| Crystal | Symmetry | Case | Functional | Ionization potential (IP) [eV] |
|---|---|---|---|---|
| trigonal Pb3S2Se | P-3m1, no. 164 | (11-20) facet, film thickness 4.2 Å | PBE | 4.7 |
| cubic indium nitride | - | (110) facet, film thickness 10.6 Å | PBE | 5.1 |